Calculated properties

Au3Cu2 (P-3m1), +3.6% uniaxial strain along [11-20], other dimensions held by HSE06 → DOS within ~0.2 eV of E_F 0.234 states/eV per atom
Cr7Ge (Pm-3), -2% biaxial strain in the (111) plane by r2SCAN+SOC → DOS within ~0.2 eV of E_F 0.764 states/eV per atom